Calculated properties

Crystal & Symmetry & Functional & Absorption cross section per unit volume of a small sphere in water from 400 to 700 nm [μm²/μm³] & Absorption cross section per unit volume of a small sphere in water from 700 to 1350 nm [μm²/μm³] \\
\hline
Al₂Ag₄La₃ & C2/m, #12 & r2SCAN & 27 & 5.5 \\
Pt₂B & P6₃/mmc, #194 & r2SCAN & 19 & 5.7 \\
Sn₂AlGaSr₃ & Imm2, #44 & r2SCAN & 12 & 3.8 \\
FeZn2Al & I4/mmm & r2SCAN & 7.9 & 3.5 \\
ordered InSn₀.₅Si₀.₅P₂ & Fmm2, #42 & r2SCAN & 8.4 & 2.5 \\
Ta5Tc3 & P4/mmm & r2SCAN & 7.5 & 4.2 \\
RhCoZrMg & P4mm, #99 & r2SCAN & 15 & 5.3 \\
In₂AuIr₂La₅ & P4/mbm, #127 & r2SCAN & 17 & 5.4 \\